Task: estimate the ωB97M-V/SMD//B3LYP-D4 result for neutral Si–N hydrolysis of SiF<sub>3</sub>-NHSiH<sub>3</sub> (Si3N4 cluster model) in water (no further explicit waters, etchant at 1 mol/L, an alternative to the lowest path found, associative path) (remark: this method missed its lab check; ωB97M-V's Si-N barriers are far below those from measured etch rates).
Answer: Gibbs energy of activation at 25 °C taken as the largest increase from the reactants or any preceding minimum 105.4 kJ mol⁻¹

Q: What does ωB97M-V/SMD//B3LYP-D4 give for the aqueous reaction of H<sub>3</sub>PO<sub>4</sub> with TaO(OH)<sub>2</sub>-NHTaO(OH)<sub>2</sub> (a model cluster for the oxidised surface of tantalum nitride) that breaks the Ta–N bond (3 further explicit waters, etchant at 1 mol/L, an alternative to the lowest path found, a path on which the metal first binds the new group) (remark: this method missed its lab check; the metal has fewer neighbors than in many solids, so may react far more easily than its film; the metal may hold too few waters; ωB97M-V's barriers on metals are below measured ones; forms with a further bridge, which can be much lower, were left out)?
A: The Gibbs energy of activation at 25 °C taken as the largest increase from the reactants or any preceding minimum is 57.4 kJ mol⁻¹.

Q: What does ωB97M-V/C-PCM//B3LYP-D4 give for the aqueous cleavage of the Ge-N bond of GeF3-NHGe(OH)3 (a cluster model of the oxidised surface of a nitride of Ge) by HF2⁻ (3 further explicit waters, etchant at 1 mol/L, associative path) (remark: this method missed its lab check)?
A: The Gibbs energy of activation at 25 °C taken as the largest increase from the reactants or any preceding minimum is 40.0 kJ mol⁻¹ and the log10 of the Eyring rate constant per bond (s⁻¹) at 25 °C and 1 M etchant is 5.8.

Task: estimate the ωB97M-V/C-PCM//B3LYP-D4 result for oxidation in aqueous solution of the Si-Si bond in SiHF-Si on an edge of a ten-silicon-atom cage capped with H, mimicking a (100) face, by H<sub>2</sub>O<sub>2</sub> together with HF (3 further explicit waters, etchant at 1 mol/L, its parts already together, multistep oxidation) (remark: this method missed its lab check).
Answer: Gibbs energy of activation at 25 °C taken as the largest increase from the reactants or any preceding minimum 82.7 kJ mol⁻¹ and log₁₀(k<sub>TST</sub>/s⁻¹) per bond (25 °C, [preassociated etchant] = 1 M) -1.7